Simulation summary

We ran r²SCAN+rVV10 on Gd5O10Se2Br3 (C2/m, #12) and found that its formation energy per atom is -2.7 eV/atom.